When NbW (Pm-3m) is calculated with DFT (PBE), the N(E) within ~0.2 eV of EF is 0.587 states/eV per atom and the mean Fermi speed is 8.182 10⁵ m/s.
We ran DFT (PBEsol) on AlAg2Pt2As (P4mm) and found that its N(E) within ~0.2 eV of EF is 0.546 states/eV per atom.
We ran DFT (r2SCAN) on CuAl2 (C2/m) ((001) plane strained biaxially by -1%) and found that its N(E) within ~0.2 eV of EF is 0.275 states/eV per atom, its E_strained − E_unstrained is 1.644 meV per atom and its mean in-plane stress σ∥ (positive = tensile) is -1.759 GPa.
We ran DFT (r2SCAN) on HgPdMgCa2 (Imm2) and found that its N(E) within ~0.2 eV of EF is 0.525 states/eV per atom.
We ran DFT (PBEsol) on Ni2Co2FeAl3 (I4mm) (-0.8% [100] uniaxial strain) and found that its N(E) within ~0.2 eV of EF is 0.590 states/eV per atom, its spin polarisation near the Fermi level is -25.23 %, its largest local spin magnetic moment μ_spin is 2.758 μB, its E_strained − E_unstrained is 0.718 meV per atom and its tension-positive uniaxial stress is -1.966 GPa.
We ran DFT (PBEsol) on vanadium trialuminide (I4/mmm) (lattice fixed to that of NbAl3) and found that its N(E) within ~0.2 eV of EF is 0.240 states/eV per atom and its mean Fermi speed is 2.064 10⁵ m/s.
When B2 ruthenium aluminide (Pm-3m) is calculated with DFT (PBE), the N(E) within ~0.2 eV of EF is 0.806 states/eV per atom and the mean Fermi speed is 5.484 10⁵ m/s.
When MoW (R-3m) (at a pressure of 3 GPa) is calculated with DFT (PBE) (remark: doubtful: the k-mesh, or the interpolation on it, may be too coarse), the N(E) within ~0.2 eV of EF is 0.786 states/eV per atom and the mean Fermi speed is 6.586 10⁵ m/s.
We ran DFT (PBEsol) on ZrHf3CN3 (Pm) (+2.4% [100] uniaxial strain) and found that its N(E) within ~0.2 eV of EF is 0.268 states/eV per atom, its E_strained − E_unstrained is 10.51 meV per atom and its tension-positive uniaxial stress is 12.27 GPa.
We ran DFT (PBEsol) on AlCuCo (Pmmm) and found that its N(E) within ~0.2 eV of EF is 0.929 states/eV per atom, its spin polarisation near the Fermi level is -61.86 % and its largest local spin magnetic moment μ_spin is 1.697 μB.
We ran DFT (PBE) on half-Heusler ErNiSb (F-43m) (remark: doubtful) and found that its N(E) within ~0.2 eV of EF is 5.644 states/eV per atom and its spin polarisation near the Fermi level is -95.59 %.
When dimolybdenum nitride (R-3m) (under +2.25% shear between [0001] and [1-100]) is calculated with DFT (PBEsol), the N(E) within ~0.2 eV of EF is 0.561 states/eV per atom, the mean Fermi speed is 4.148 10⁵ m/s, the E_strained − E_unstrained is 2.055 meV per atom and the stress in shear is 2.570 GPa.
We ran DFT (LDA) on Ni3FeB2 (Fmm2) (+3% [010] uniaxial strain) (remark: not the ground state) and found that its N(E) within ~0.2 eV of EF is 0.830 states/eV per atom, its spin polarisation near the Fermi level is -25.61 % and its largest local spin magnetic moment μ_spin is 1.589 μB.
We ran revTPSS on SnGe (R-3m) ((0001) plane strained biaxially by +2%) and found that its N(E) within ~0.2 eV of EF is 0.186 states/eV per atom, its mean Fermi speed is 5.027 10⁵ m/s, its E_strained − E_unstrained is 6.313 meV per atom and its mean in-plane stress σ∥ (positive = tensile) is 1.667 GPa.
We ran PW91 on RuBiO3 (P4mm) and found that its N(E) within ~0.2 eV of EF is 0.482 states/eV per atom.
We ran DFT (LDA) on Ta2HfC3 (P-3m1) (under uniaxial strain of -1.5% in the [1-100] direction, other dimensions fixed) and found that its N(E) within ~0.2 eV of EF is 0.277 states/eV per atom.
When Pt2CuPb (Fm-3m) (on the lattice of Pt2CuHg) is calculated with DFT (PBEsol), the N(E) within ~0.2 eV of EF is 0.476 states/eV per atom and the mean Fermi speed is 7.729 10⁵ m/s.
When a nanosheet of WNbS3Se is calculated with DFT (LDA), the N(E) within ~0.2 eV of EF is 0.442 states/eV per atom.
When Ga2Cd3Pt3 (Pmm2) is calculated with DFT (PBE), the N(E) within ~0.2 eV of EF is 0.322 states/eV per atom.
When SnPdCuAg (Pm) ((100) plane strained biaxially by +1.2%) is calculated with DFT (PBEsol), the N(E) within ~0.2 eV of EF is 0.362 states/eV per atom, the E_strained − E_unstrained is 2.011 meV per atom and the mean in-plane stress σ∥ (positive = tensile) is 1.690 GPa.
We ran DFT (PBEsol) on C54 titanium digermanide (under +3.6% shear between [010] and [001]) and found that its N(E) within ~0.2 eV of EF is 0.357 states/eV per atom, its E_strained − E_unstrained is 4.002 meV per atom and its stress in shear is 2.299 GPa.
We ran DFT (PBE) on HgPbSe2 (R-3m) (at a pressure of 6 GPa) and found that its N(E) within ~0.2 eV of EF is 0.197 states/eV per atom and its mean Fermi speed is 5.267 10⁵ m/s.
We ran rev-vdW-DF2 on MoReS4 (P-6m2) and found that its N(E) within ~0.2 eV of EF is 0.569 states/eV per atom, its spin polarisation near the Fermi level is 11.76 % and its largest local spin magnetic moment μ_spin is 0.317 μB.
We ran DFT (PBEsol) on AlWTiC (P-6m2) (at a pressure of 8 GPa) and found that its N(E) within ~0.2 eV of EF is 0.523 states/eV per atom.
We ran revPBE on GeSn2 (P-3m1) and found that its N(E) within ~0.2 eV of EF is 0.102 states/eV per atom.
When RbAu5 (P6/mmm) (+3.6% shear strain between [1-100] and [11-20]) is calculated with vdW-DF-cx, the N(E) within ~0.2 eV of EF is 0.207 states/eV per atom.
When V3Sb2Se3 (P-62m) (lattice fixed to that of V3As2Se3) is calculated with DFT (LDA), the N(E) within ~0.2 eV of EF is 0.812 states/eV per atom, the spin polarisation near the Fermi level is 39.02 % and the largest local spin magnetic moment μ_spin is 1.153 μB.
When SnPb2Ge (P-4m2) is calculated with DFT (PBEsol), the N(E) within ~0.2 eV of EF is 0.203 states/eV per atom, the mean Fermi speed is 6.899 10⁵ m/s, the isotropic shear modulus μ (Hill approximation) is 16.01 GPa, the modulus of elasticity (Hill average) is 42.10 GPa, the c11 is 62.36 GPa and the c12 is 20.67 GPa.
When SnGeSi (P3m1) (-2.4% [0001] uniaxial strain) is calculated with optB88-vdW, the N(E) within ~0.2 eV of EF is 0.054 states/eV per atom, the E_strained − E_unstrained is 5.286 meV per atom and the tension-positive uniaxial stress is -2.623 GPa.
When TaPtS4 (P2/m) is calculated with LDA (VWN), the N(E) within ~0.2 eV of EF is 0.532 states/eV per atom.
When V2TiZrSi4 (Pmmm) is calculated with DFT (PBEsol), the N(E) within ~0.2 eV of EF is 0.572 states/eV per atom.
When MoCrN2 (P-3m1) is calculated with DFT (PBEsol), the N(E) within ~0.2 eV of EF is 0.654 states/eV per atom, the mean Fermi speed is 4.518 10⁵ m/s, the isotropic shear modulus μ (Hill approximation) is 251.2 GPa, the modulus of elasticity (Hill average) is 617.2 GPa, the c11 is 635.4 GPa and the c12 is 203.2 GPa.